First-principles data

Task: estimate the HSE06 at r2SCAN's lattice result for the C_P–Se_P complex in zinc-blende indium monophosphide (F-43m) (charge 0, Cs symmetry).
Answer: mean C–In distance over 4 neighbors of the defect C atom in a 64-site cell with one k-point 2.223 Å